Computed values

Task: estimate the DFT-r2SCAN result for an In atom (with a share of the trapped electrons; neighbours O at 2.10, 2.42, 2.48, 2.49 and 2.56 Å; nearest metal Zn at 2.52 Å; 2.66 Å from the defect) at interstitial H (charge -1; as a hydroxyl; nearest metals Zn at 2.3 Å, Zn at 2.6 Å, In at 2.7 Å, In at 2.9 Å and In at 2.9 Å) in amorphous In-Ga-Zn-O (In:Ga:Zn = 5:1:6) (remark: a learned potential made the glass; it may ionize in a larger cell; metals trap two of the electrons, and in HSE06 such forms are almost never as stable as charge +1; includes a lasting rearrangement of the glass).
Answer: increase in s-electron count within the atomic sphere relative to the same atom without the defect 0.21

Q: What does r2SCAN+rVV10 give for polar orthorhombic (Pca21) ZrO2 with Ca on 3.12% of the cation sites, compensating vacancies on 1.56% of the O sites and uncompensated vacancies on 3.12% of the O sites (stress-free, one quasi-random Zr31CaO61 cell, uniform polarization reversal through the tetragonal structure) (remark: this method missed its lab check; real films switch at far lower fields)?
A: The homogeneous-switching coercive field from the path's steepest slope, forward is 7.0 MV/cm and the theoretical intrinsic coercivity from the steepest slope of the polarization-reversal path, backward is 5.0 MV/cm.

Q: What does r2SCAN ΔSCF give for an O atom (neighbours In at 2.12 Å (which has 6 O), In at 2.15 Å (6 O), In at 2.21 Å (6 O)) in amorphous In2O3 (defect-free, quenched sample 5) (remark: not checked against measurements; a learned potential made the glass)?
A: The core-electron binding energy shift ΔCEBE of O 1s from the O mean in the defect-free film is -0.06 eV.

Q: What does r2SCAN on r2SCAN+rVV10 geometries give for the reaction Si-O + HF → Si-F + H-O of one molecule with one Si-O bond in amorphous Y2Si2O7 (at one 1.67 Å bond picked as typical, with the attacked Si bonded to 4 O, and the leaving O to 2 Si at an angle of 123° to the bond) (remark: the same calculation in r2SCAN+rVV10 missed its lab check on reaction energies; a learned potential made the glass; other bonds change too; the search is unsure in glasses with a metal)?
A: The reaction energy ΔE referenced to the isolated molecule and the bare glass, negative if favorable is 0.35 eV.

Q: What does HSE06 ΔSCF on r2SCAN+rVV10 geometries give for a C atom (bonded to 2 H and 2 C; C-C 1.52 Å) of intact adsorbed BuPO3H2 on amorphous SiO2 with 4.1 F per nm² (coverage 0.69 per nm²) (remark: its lab check passed, but had no case like this; one small patch, and a learned potential made the glass; the surface is metastable, as it has a lower form)?
A: The C 1s binding energy (referenced to the vacuum level of the adsorbate-free surface, calibrated to one measured line) is 291.07 eV.

Task: estimate the DFT-r2SCAN result for an O atom (bonded to 2 In and 1 Ga; 2.85 Å from the defect) at an O vacancy (charge 0; the missing O was bonded to 1 In, 2 Ga and 1 Zn; nearest metals Ga at 1.6 Å, Ga at 1.6 Å, In at 2.2 Å, Zn at 2.4 Å and In at 3.7 Å) in amorphous In-Ga-Zn oxide (In:Ga:Zn = 2:1:1) (remark: such values missed their lab check; a learned potential made the glass).
Answer: electric quadrupole coupling constant C_Q of the O-17 nucleus 4.41 MHz and EFG asymmetry parameter η 0.48

Task: estimate the binary-encounter-Bethe (BEB) theory on G0W0 levels//ωB97X-D3(BJ) result for gaseous 4-CF3C6H4NH2 (name: 4-(trifluoromethyl)aniline) (remark: not checked against measurements).
Answer: 10 eV total electron ionisation (EI) cross-section 0.327 Å², 12 eV total electron ionisation (EI) cross-section 1.00 Å², 15 eV total electron ionisation (EI) cross-section 2.44 Å², 20 eV total electron ionisation (EI) cross-section 6.04 Å², 30 eV total electron ionisation (EI) cross-section 12.3 Å² and 50 eV total electron ionisation (EI) cross-section 18.3 Å²

Task: estimate the r2SCAN+rVV10 with PBEsol's Born charges and ε∞ result for perovskite SrZrO$_{3}$ with 2 substitutional Bi_Sr and 1 V_Sr in 8 formula units (lowest arrangement found, stress-free, space group Pm, pseudocubic axes a ≤ b ≤ c, single domain at 0 K and fixed strain) (remark: this method missed its lab check; the cell is polar, so this may be a frozen ferroelectric's response).
Answer: minimum eigenvalue of the total (electronic + ionic) dielectric tensor 29.6, intermediate principal value of the static permittivity tensor 39.0 and largest eigenvalue of the static dielectric tensor 46.7